Computed values

BiTeO₄ (C2), F_O, Wyckoff position 4c at (0.1, 0.3, 0.36), growth conditions giving the defect its lowest formation energy by r2SCAN with HSE06 band edges => formation energy at the VBM for charge state +1 -1.75 eV, formation energy at the VBM for charge state -1 3.16 eV